According to r²SCAN, Cs3CuI2F3 (P-1) (remark: the magnetic order is undecided) has a largest atomic moment of 0.75 μB, a magnetisation of 0.04 T and a lead of parallel spins over the best other order of 0.0 meV per magnetic atom.
According to PBEsol, TiCu2 (I4/mmm) has a volume of 12.9 Å³/atom.